crystal & symmetry & case & functional & formation energy with the Fermi level at midgap [eV] \\
\hline
Cu2MgO4 & I41/a & Cl dopant on an O site, reservoirs: phases into which the host would decompose & r2SCAN with HSE06 band edges & 2.85 \\